Simulation summary

## dhcp palladium, +1.6% strain applied along the [112̄0] axis
HSE12s results
lowest optical phonon at the zone centre (negative if imaginary): 30.12 cm⁻¹

## CaGe4O9 (C2)
rigid-ion Morse (force field) results
lowest optical phonon at the zone centre (negative if imaginary): 79.62 cm⁻¹